Calculated properties

Within r2SCAN, a Zn atom (bonded to 6 O; to 4 O without the defect; 3.49 Å from the defect) at an O vacancy (charge 0; the missing O was bonded to 1 In, 1 Ga and 2 Zn; nearest metals In at 1.6 Å, Zn at 1.8 Å, Ga at 2.3 Å, Zn at 2.8 Å and Ga at 3.4 Å) in amorphous InGaZnO4 (cooled at 270 K/ps) (remark: such values missed their lab check; a learned potential made the glass) is found to have a C_Q (e²qQ/h) of ⁶⁷Zn of -22.2 MHz and a η (EFG) of 0.12.

Within LAK on r²SCAN geometries, a Zn atom (bonded to 4 O; to 5 O without the defect; 2.12 Å from the defect) at an O vacancy (charge 0; the missing O was bonded to 4 Zn; nearest metals Zn at 1.7 Å, Zn at 1.8 Å, Zn at 2.0 Å, Zn at 2.1 Å and Zn at 2.8 Å) in amorphous InGaZnO_x (In/Ga/Zn molar ratio 1/1/4) (remark: such values missed their lab check; a learned potential made the glass) is found to have a C_Q (e²qQ/h) of ⁶⁷Zn of 14.8 MHz.

A Zn atom (bonded to 5 O at 2.00 to 2.15 Å) in a-InZnO (In:Zn = 1:3) (defect-free, quenched sample 4) was studied in HSE06 on r²SCAN geometries (remark: such values missed their lab check; a learned potential made the glass), where its C_Q (e²qQ/h) of ⁶⁷Zn equals 13.3 MHz.

Within LAK on r²SCAN geometries, a Zn atom (neighbours O at 1.97, 1.97 and 1.99 Å; H at 1.65 Å; nearest metal Zn at 2.78 Å; 1.65 Å from the defect) at an O vacancy holding one H (charge -1; as H on metal; the missing O was bonded to 1 In, 1 Ga and 2 Zn; nearest metals Zn at 1.9 Å, Zn at 1.9 Å, In at 2.5 Å, Ga at 2.9 Å and In at 3.4 Å) in amorphous InGaZnO_x (In/Ga/Zn molar ratio 1/1/2) (remark: such values missed their lab check; a learned potential made the glass; it may ionize in a larger cell; metals trap two of the electrons, and in HSE06 such forms are almost never as stable as charge +1; includes a lasting rearrangement of the glass) is found to have a C_Q (e²qQ/h) of ⁶⁷Zn of 24.9 MHz and a η (EFG) of 0.01.

Within LAK on r²SCAN geometries, a Zn atom (bonded to 4 O; 2.98 Å from the defect) at an O vacancy holding one H (charge +1; as H on metal; the missing O was bonded to 1 In and 2 Zn; nearest metals Zn at 1.9 Å, In at 2.1 Å, Zn at 2.4 Å, Zn at 3.0 Å and Zn at 3.0 Å) in amorphous InGaZnO_x (In/Ga/Zn molar ratio 1/3/6) (remark: such values missed their lab check; a learned potential made the glass) is found to have a C_Q (e²qQ/h) of ⁶⁷Zn of -16.8 MHz.

A Zn atom (bonded to 4 O at 1.84 to 2.10 Å) in amorphous InGaZnO_x (In/Ga/Zn molar ratio 2/1/3) (defect-free, quenched sample 2) was studied in LAK on r²SCAN geometries (remark: such values missed their lab check; a learned potential made the glass), where its C_Q (e²qQ/h) of ⁶⁷Zn equals -32.1 MHz.

Within HSE06 on r²SCAN geometries, a Zn atom (bonded to 4 O; 2.42 Å from the defect) at interstitial H (charge -1; as a hydroxyl; nearest metals Zn at 2.4 Å, Zn at 2.5 Å, In at 2.5 Å, Zn at 2.5 Å and In at 2.9 Å) in amorphous InGaZnO_x (In/Ga/Zn molar ratio 5/1/6) (remark: such values missed their lab check; a learned potential made the glass; metals trap two of the electrons, and in HSE06 such forms are almost never as stable as charge +1; includes a lasting rearrangement of the glass) is found to have a C_Q (e²qQ/h) of ⁶⁷Zn of -24.5 MHz.

Within HSE06 on r²SCAN geometries, a Zn atom (bonded to 4 O at 1.93 to 2.03 Å) in amorphous In-Ga-Zn oxide (In:Ga:Zn = 3:1:2) (defect-free, quenched sample 2) (remark: such values missed their lab check; a learned potential made the glass) is found to have a C_Q (e²qQ/h) of ⁶⁷Zn of -14.6 MHz.

A Zn atom (bonded to 5 O at 1.98 to 2.35 Å) in amorphous In-Ga-Zn oxide (In:Ga:Zn = 5:1:3) (defect-free, quenched sample 1) was studied in r2SCAN (remark: such values missed their lab check; a learned potential made the glass; the sign means little, as η is near 1), where its C_Q (e²qQ/h) of ⁶⁷Zn equals 18.1 MHz and its η (EFG) equals 0.95.

Within r2SCAN, a Zn atom (bonded to 4 O; 3.12 Å from the defect) at interstitial H (charge -1; as a hydroxyl; nearest metals Ga at 2.5 Å, Ga at 2.6 Å, Zn at 2.7 Å, Zn at 2.7 Å and Zn at 3.0 Å) in amorphous In-Ga-Zn oxide (In:Ga:Zn = 2:1:2) (remark: such values missed their lab check; a learned potential made the glass; it may ionize in a larger cell; metals trap two of the electrons, and in HSE06 such forms are almost never as stable as charge +1; includes a lasting rearrangement of the glass) is found to have a C_Q (e²qQ/h) of ⁶⁷Zn of 23.2 MHz and a η (EFG) of 0.32.

Within LAK on r²SCAN geometries, a Zn atom (bonded to 4 O at 1.89 to 2.01 Å) in amorphous InGaZnO_x (In/Ga/Zn molar ratio 1/3/2) (defect-free, quenched sample 1) (remark: such values missed their lab check; a learned potential made the glass; the sign means little, as η is near 1) is found to have a C_Q (e²qQ/h) of ⁶⁷Zn of 17.0 MHz.

A Zn atom (bonded to 4 O at 1.92 to 2.05 Å) in amorphous InGaZnO_x (In/Ga/Zn molar ratio 1/2/1) (defect-free, quenched sample 4) was studied in LAK on r²SCAN geometries (remark: such values missed their lab check; a learned potential made the glass), where its C_Q (e²qQ/h) of ⁶⁷Zn equals -20.7 MHz.